DFT results

Calculations on the (110) surface of rutile MoO2 (P42/mnm) (6.9 Å film) with HSE06 yield a work function Φ of 5.99 eV. In experiments on MoO2 (P21/c), the work function is 5.9 eV (photoemission spectroscopy). With HSE12s, we obtain for a (100) thin film of Sn2Co (thickness ~13 Å, Ge replacing the outermost Sn atoms) a work function Φ of 4.67 eV. With r²SCAN, we obtain for the NiCo2VSi5(100) surface (Imm2, no. 44) (thickness t = 3.7 Å) a work function Φ of 4.63 eV. With rev-vdW-DF2, we obtain for a 2D sheet of Hf3SSe2Te3 (R3, no. 146) (number of layers: 2) (remark: doubtful) a work function Φ of 4.94 eV. Calculations on a (010) film of Y2IrGe (about 8 Å thick (on the ordered crystal's own axes)) with rev-vdW-DF2 yield a work function Φ of 3.81 eV. Calculations on the Al7Ag2(11-20) surface (P-31m, no. 162) (thickness t = 10.2 Å) with optB88-vdW yield a work function Φ of 4.06 eV. Calculations on the Au4Pd3Y(010) surface (Immm, no. 71) (thickness t = 10.3 Å) with HSE06 yield a work function Φ of 4.32 eV. With r²SCAN+SOC, we obtain for the (100) surface of U2W (I4/mmm) (5.1 Å film) a work function Φ of 3.26 eV. With r²SCAN+rVV10, we obtain for the (101) surface of RhCu4Al5 (P4/m) (10.9 Å film) a work function Φ of 4.48 eV. Calculations on the NbTi(110) surface (P4/mmm, no. 123) (thickness t = 9.7 Å) with r²SCAN yield a work function Φ of 4.67 eV. With HSE06, we obtain for the Ni2TaTiSi2(010) surface (Amm2, no. 38) (thickness t = 3.9 Å) a work function Φ of 4.53 eV. With optB88-vdW, we obtain for a (11-20) thin film of NiBaF6 (thickness ~11 Å, Cl replacing the outermost F atoms) a work function Φ of 5.86 eV.